Calculated properties

[B2GP-PLYP-D3(BJ)//ωB97X-D3(BJ)] the gas-phase dissociative electron attachment e⁻ + TiCl(NH2)2 → TiCl(NH2)⁻ + NH2 (remark: not checked against measurements; spin-contaminated): reaction threshold energy from thermochemistry at 0 K = 3.35 eV
[B2GP-PLYP-D3(BJ)//ωB97X-D3(BJ)] electron-induced cleavage of a free NiPr₂ molecule into neutral CH₃CHNCH(CH₃)₂, the CH₃⁺ fragment ion and 2 outgoing electrons, parent molecule: diisopropylaminyl radical (remark: not checked against measurements): reaction threshold energy from thermochemistry at 0 K = 10.46 eV